Simulation summary

- fluorinated wz-ZnO(101̄0), 11.9 F nm⁻², top Zn atom (originally bonded to 4 F and 1 O) carrying 1 hfac (the surface has 1 F fewer), surface area of 1.34 nm² per cell: r2SCAN+rVV10 (remark: the surface is metastable, as it has a lower form) Zn Bader charge 1.45 e, summed ligand Bader charge -0.70 e, outward movement of the Zn atom -0.15 Å, minimum bond length of the Zn atom to the surface 1.96 Å, number of remaining Zn–surface bonds 4